Calculated properties

ScTiOsO6 (P42nm) / r2SCAN+U / bulk modulus B 226 GPa
TiCr8ZnCu2S16 (#115) / DFT-r2SCAN / bulk modulus B 95 GPa
Ti7Ru6Os3Sb4 (R3m) / DFT-r2SCAN / bulk modulus B 209 GPa
VAlFe2O6 (#33) / r2SCAN+U / bulk modulus B 194 GPa
ZrCo5Rh4 (P4/m) / DFT-r2SCAN / bulk modulus B 202 GPa
BaCsSi2NH6F22 (#1) / DFT-r2SCAN / bulk modulus B 16 GPa
BeCu2O4 (#227) / DFT-r2SCAN / bulk modulus B 205 GPa
Mn2Mo3C (#139) / DFT-r2SCAN / bulk modulus B 151 GPa